PET-OMat-S (machine-learned potential) predicts that MgTaRh2 in I4/mmm has a volume of 16 Å³/atom.